Simulation summary

Crystal	System	Method	Remark	Stable charge state at the VBM of amorphous HfO2 [e]	Most stable charge state when E_F lies at the CBM of a-HfO2 [e]
O vacancy in the vicinity of the a-Al2O3/a-HfO2 interface	in the amorphous HfO2, 1.9 Å away from interface 1	DFT-r2SCAN	one site in one model; shallow levels aren't counted; the defect moves or rebonds away from this site; a lower structure may be missing	2	-2
Sc on Hf's site near the interface of amorphous HfO2 on amorphous SiO2	0.0 Å into the amorphous HfO2 from interface 2, at a site bonded to 7 O	HISS	one site in one model; shallow levels aren't counted; a charge that is stable in HSE06 wasn't tried in r2SCAN	1	-1